First-principles data

the lutetium yttrium aluminum oxide Lu2YAlO6 (I4/m) (in the Lu2ScAlO6 lattice) was studied in revPBE, where its CBM effective mass equals 1.01 mₑ.
Within rSCAN, LuGa3O6 (Cm) is found to have a CBM effective mass of 0.29 mₑ.